Simulation summary

Ta2TiFe3Co3Si3 in Imm2 was studied in PBEsol, where its energy relative to the composition-weighted average of TiFeCoSi and TaFeCoSi in their F-43m forms equals 1.763 meV atom⁻¹, its polycrystalline Poisson's ratio ν (Hill average) equals 0.347, its polycrystalline longitudinal elastic wave velocity vl equals 6.074 km s⁻¹, its polycrystalline transverse sound velocity equals 2.939 km s⁻¹ and its θD^el equals 430.4 K.